At the r2SCAN+rVV10 level, the reaction Cu(acac)2 → Cu(acac)* + acac* (dissociative adsorption) on bare Cu(111) (0.88 nm² cell) (remark: this method missed its lab check on barriers; crowded by its periodic images) shows an activation energy from the adsorbed state of 0.19 eV, a relative energy of the transition state (zero = separated reactants) of -1.72 eV, an activation energy for the back reaction of 0.57 eV and a ΔE‡_overall, largest rise from any state to a subsequent one of 0.19 eV.

According to r²SCAN, Y migration by the vacancy mechanism in Ru2Al3 (I4/mmm) (on Ru's site, paired with a vacancy of Ru) (remark: not checked against measurements) has a solute–vacancy binding enthalpy at 0 K (positive when the pair is bound) of 1.14 eV.